Calculated properties

- Ni3O2F4 (Pmn21): DFT (PBE) (remark: not the ground state) crystallographic density Dx 5.027 g cm⁻³, average nearest-neighbour interatomic distance 1.927 angstrom, a 9.022 angstrom, lattice parameter b 4.653 angstrom, lattice parameter c 4.471 angstrom, average nearest-neighbor distance at the 6-coordinate Ni site 1.976 angstrom
- A15 SiV3: DFT (PBE) crystallographic density Dx 5.779 g cm⁻³, average nearest-neighbour interatomic distance 2.420 angstrom, a 4.702 angstrom, average nearest-neighbor distance at the 14-coordinate V site 2.732 angstrom; vs measured: density 5.73 g/cm³, a = 4.721 Å (A15 (beta-W type), X-ray diffraction)
- AlCoCu2 (P2/m): DFT (PBE) crystallographic density Dx 7.343 g cm⁻³, average nearest-neighbour interatomic distance 2.482 angstrom, a 4.071 angstrom, lattice parameter b 2.838 angstrom, lattice parameter c 4.226 angstrom, interaxial angle β in the conventional cell 99.46 deg
- GePt2Si (P2_1): DFT (PBE) crystallographic density Dx 12.06 g cm⁻³, average nearest-neighbour interatomic distance 2.458 angstrom, a 4.893 angstrom, lattice parameter b 4.653 angstrom, lattice parameter c 6.027 angstrom, interaxial angle β in the conventional cell 99.87 deg
- PbSSeSn (P3m1): rev-vdW-DF2 crystallographic density Dx 5.397 g cm⁻³, average nearest-neighbour interatomic distance 2.805 angstrom, a 5.034 angstrom, lattice parameter c 6.127 angstrom, average nearest-neighbor distance at the 4-coordinate Sn site 2.859 angstrom
- purple plague (Al2Au) (Fm-3m): DFT (PBEsol) crystallographic density Dx 7.713 g cm⁻³, average nearest-neighbour interatomic distance 2.598 angstrom, a 6.001 angstrom, average nearest-neighbor distance at the 8-coordinate Au site 2.598 angstrom; vs measured: density 7.5 g/cm³ (C1), a = 5.997 Å (cF12)
- TlRbH2 (P4/mmm): DFT (PBEsol) crystallographic density Dx 6.226 g cm⁻³, average nearest-neighbour interatomic distance 2.921 angstrom, a 3.371 angstrom, lattice parameter c 6.849 angstrom, average nearest-neighbor distance at the 8-coordinate Tl site 2.907 angstrom
- C2CrNTi2 (I4mm): DFT (PBEsol) crystallographic density Dx 5.596 g cm⁻³, average nearest-neighbour interatomic distance 2.070 angstrom, a 2.957 angstrom, lattice parameter c 12.61 angstrom, average nearest-neighbor distance at the 6-coordinate Cr site 2.085 angstrom
- AgAlO2 (P63/mmc): DFT (PBE) crystallographic density Dx 6.087 g cm⁻³, average nearest-neighbour interatomic distance 1.986 angstrom, a 2.917 angstrom, lattice parameter c 12.35 angstrom, average nearest-neighbor distance at the 6-coordinate Al site 1.939 angstrom; vs measured: a = 2.896, c = 12.219 Å (2H, single crystal, X-ray diffraction)
- CaF2 (P4_2/mnm): DFT (r2SCAN) crystallographic density Dx 2.707 g cm⁻³, average nearest-neighbour interatomic distance 2.252 angstrom, a 5.176 angstrom, lattice parameter c 3.575 angstrom, minimum nearest-neighbour distance for Ca 2.252 angstrom; vs measured: CaF2 (Fm-3m): density 3.18 g/cm³ (natural)
- Hg3Mn (P4/mmm): DFT (PBE) crystallographic density Dx 12.74 g cm⁻³, average nearest-neighbour interatomic distance 3.083 angstrom, a 4.518 angstrom, lattice parameter c 4.195 angstrom, average nearest-neighbor distance at the 12-coordinate Hg site 3.120 angstrom
- InLiS (C2/m): DFT (PBEsol) crystallographic density Dx 3.462 g cm⁻³, average nearest-neighbour interatomic distance 2.408 angstrom, a 6.598 angstrom, lattice parameter b 8.486 angstrom, lattice parameter c 10.61 angstrom, interaxial angle β in the conventional cell 96.59 deg
- HgNa4Rh2Si (R3m): DFT-LDA crystallographic density Dx 6.522 g cm⁻³, average nearest-neighbour interatomic distance 2.636 angstrom, a 4.542 angstrom, lattice parameter c 22.50 angstrom, Na-site bond distance averaged over the first neighbor shell 2.932 angstrom
- GeO3Ti (P4mm): DFT (PBEsol) crystallographic density Dx 4.547 g cm⁻³, average nearest-neighbour interatomic distance 1.901 angstrom, a 3.714 angstrom, lattice parameter c 4.460 angstrom, average nearest-neighbor distance at the 8-coordinate Ge site 2.497 angstrom
- AuAlSn2 (P-3m1): DFT (PBEsol) crystallographic density Dx 8.434 g cm⁻³, average nearest-neighbour interatomic distance 2.734 angstrom, a 4.504 angstrom, lattice parameter c 5.172 angstrom, average nearest-neighbor distance at the 8-coordinate Al site 2.842 angstrom
- rocksalt BN: DFT (PBEsol) crystallographic density Dx 3.899 g cm⁻³, average nearest-neighbour interatomic distance 1.742 angstrom, a 3.484 angstrom, minimum nearest-neighbour distance for B 1.742 angstrom; vs measured: BN (cubic (β), F-43m): density 3480 kg/m³, or 3.48 g/cm³
- Al3As4Ga2N (I-4m2): DFT (PBEsol) crystallographic density Dx 4.546 g cm⁻³, average nearest-neighbour interatomic distance 2.307 angstrom, a 3.859 angstrom, lattice parameter c 26.20 angstrom, average nearest-neighbor distance at the 4-coordinate N site 2.055 angstrom
- Ge2NbSi2Ti3 (Pmmm): DFT (r2SCAN) crystallographic density Dx 5.837 g cm⁻³, average nearest-neighbour interatomic distance 2.607 angstrom, a 3.638 angstrom, lattice parameter b 4.559 angstrom, lattice parameter c 7.512 angstrom, average nearest-neighbor distance at the 12-coordinate Nb site 2.839 angstrom
- S3SeW2 (P3m1): rev-vdW-DF2 crystallographic density Dx 8.204 g cm⁻³, average nearest-neighbour interatomic distance 2.451 angstrom, a 3.208 angstrom, lattice parameter c 12.33 angstrom, average nearest-neighbor distance at the 6-coordinate W site 2.464 angstrom
- NbMoSe2Te2 (P3m1): rev-vdW-DF2 crystallographic density Dx 7.085 g cm⁻³, average nearest-neighbour interatomic distance 2.642 angstrom, a 3.492 angstrom, lattice parameter c 13.36 angstrom, average nearest-neighbor distance at the 6-coordinate Nb site 2.695 angstrom
- O6SnSr2Ti (I4/m): DFT (r2SCAN) crystallographic density Dx 5.750 g cm⁻³, average nearest-neighbour interatomic distance 2.103 angstrom, a 5.608 angstrom, lattice parameter c 8.040 angstrom, minimum nearest-neighbour distance for Sn 2.051 angstrom
- C4EuZr (C2/m): DFT (PBEsol) crystallographic density Dx 6.310 g cm⁻³, average nearest-neighbour interatomic distance 1.673 angstrom, a 7.347 angstrom, lattice parameter b 3.514 angstrom, lattice parameter c 6.790 angstrom, interaxial angle β in the conventional cell 119.0 deg
- Cd2PCl (P3m1): DFT (PBE) crystallographic density Dx 4.117 g cm⁻³, average nearest-neighbour interatomic distance 2.567 angstrom, a 4.362 angstrom, lattice parameter c 7.128 angstrom, average nearest-neighbor distance at the 4-coordinate P site 2.515 angstrom
- SnSi2C3 (P3m1): DFT (PBEsol) crystallographic density Dx 4.805 g cm⁻³, average nearest-neighbour interatomic distance 1.918 angstrom, a 3.244 angstrom, lattice parameter c 7.997 angstrom, average nearest-neighbor distance at the 4-coordinate Sn site 2.100 angstrom